Calculated properties

crystal & case & theory & remark & result \\
\hline
reaction MoCp(CO)2(NO)* → Mo(cyclo[CCHCHCHCH])(CO)2(NO)* + H* on Mo(110) precovered with 1.7 (Cp) per nm² & 1.75 nm² cell & optB88-vdW//rev-vdW-DF2 & the same calculation in rev-vdW-DF2 missed its lab check on clean surfaces' barriers; the barrier may be too high, as the path starts above the reactants' lowest state & transition-state level on the energy profile, with the gas-phase reactant as zero -3.76 eV \\
the reaction Ru(CH2CHCHCH2)(PhEt)* → Ru(cyclo[C(CHCH3)CHCHCHCHCH])(CH2CHCHCH2)* + H* on Ru(0001) precovered with 0.6 PhEt per nm² & 1.59 nm² cell, PhEt: ethylbenzene & RPBE//rev-vdW-DF2 & - & transition-state level on the energy profile, with the gas-phase reactant as zero 0.86 eV; change in transition-state energy from the clean surface, with both energies relative to the gas 0.71 eV \\